| Formula | Functional | Result |
|---|---|---|
| monoclinic Bi2In4S9(001) grown on rhombohedral BiAlO3(11-20) | r2SCAN+rVV10 with HSE06 band edges | ΔEv (Bi2In4S9 relative to BiAlO3) 0.84 eV |
| Fm-3m CaO(100) on Cmce P(010) | r2SCAN+rVV10 with HSE06 band edges | ΔEv (CaO relative to P) -0.94 eV; ΔEc (CaO relative to P) 3.98 eV |
| P4/nmm LiOH(001) on Fd-3m Si(100) | r2SCAN+rVV10 with HSE06 band edges | ΔEv (LiOH relative to Si) -1.41 eV; ΔEc (LiOH relative to Si) 3.66 eV |
| cubic RbH(100) grown on cubic ZnS(100) | r2SCAN+rVV10 with HSE06 band edges | ΔEv (RbH relative to ZnS) 0.68 eV; ΔEc (RbH relative to ZnS) 1.17 eV |